Calculated properties

Zr on W's site in amorphous Ru46W28N26, mean over sites by r2SCAN (remark: a learned potential made the glass) -> net Bader charge of Zr 1.89 e, atoms-in-molecules (AIM) volume of Zr 11.7 Å^3, Zr magmom 0 μ_B, distance from Zr to its nearest neighbor 2.12 Å
hydroxylated wurtzite ZnO(101̄0) (OH_t 3.0 nm⁻², OH_br 3.0 nm⁻², H₂O 3.0 nm⁻²), Zr atom (in Cl3Zr; bonded to 3 Cl, and to 3 O of the surface) of the adsorbed product of the step O-H* + ZrCl4 → O-ZrCl3* + HCl, surface coverage 0.75 nm⁻² by r2SCAN on r2SCAN+rVV10 geometries (remark: the product may have lower forms; less sure, as electrons probably drifted into a level that the hole pulls down) -> Zr Bader charge (core-hole state, incl. hole charge) 2.52 e, ΔN_Bader of the adsorbate (core-hole state minus ground state, overestimates charge transfer) 0.50
monoclinic zirconia, Al dopant on a Zr site paired with a Ge dopant on a Zr site, defect charge of -1 by r2SCAN -> Bader partial charge q on one zirconium atom lying 3.9 Å from the defect center 2.65 e, Bader partial charge q on one zirconium atom lying 4.1 Å from the defect center 2.66 e, Bader partial charge q on one oxygen atom lying 4.5 Å from the defect center -1.30 e
interstitial Zr in a-SiN:H with 20 at.% H, total cell charge +2, mean over cells of the lowest-energy site by r2SCAN (remark: the glass is a bond-switching model) -> net Bader charge of Zr 2.38 e, M_tot 0.0 μ_B